First-principles data

formula & symmetry & case & theory & remark & result \\
\hline
Y-Ni-Bi compound YNiBi & P6$_{3}$/mmc, hexagonal & - & TPSS & - & volume 22.0 Å³/atom \\
Co-Fe compound Co$_{2}$Fe$_{7}$ & P-31m, trigonal & - & PET-OMat-S (machine-learned potential) & - & formation energy 0.09 eV/atom \\
Au3CoNi2O6 & C2/m & - & DFT-HSE06 & not the ground state; doubtful: the cell and its end members may not have kept one structure & energy of mixing from AuCoO2 and AuNiO2 in the R-3m structure -13.50 meV/atom \\
Ba$_{2}$TiMn$_{3}$As$_{4}$O$_{2}$ & Fmmm, orthorhombic & - & DFT-PBEsol & not the ground state & energy of mixing from BaTi2As2O and BaMn2As2O in the P4/mmm structure -10.15 meV/atom; Poisson's ratio (Hill average) 0.267; longitudinal speed of sound in a polycrystal 4.557 km/s; transverse speed of sound in a polycrystal 2.569 km/s; elastic Debye temperature 324.5 K \\
In$_{2}$GaPAs$_{2}$ & P3m1, trigonal & lattice parameters set to In$_{2}$GaPSb$_{2}$ values & DFT-HSE06 & - & computed band gap 0.00 eV \\
PtCoNi2Si2 & P4mm & - & DFT-PBEsol & - & lowest optical phonon at the zone centre (negative if imaginary) 107.0 cm⁻¹ \\
magnesium indium tin nitride (MgIn$_{2}$SnN$_{4}$) & I-42m, tetragonal & lattice parameters set to MgGa$_{2}$SnN$_{4}$ values & DFT-r2SCAN & without LO-TO splitting & highest zone-center phonon 758 cm-1 \\
SeOF$_{2}$ & P2$_{1}$/m, monoclinic & - & PET-OMat-S+D3(BJ) (machine-learned potential) & without LO-TO splitting & highest zone-center phonon 982 cm-1 \\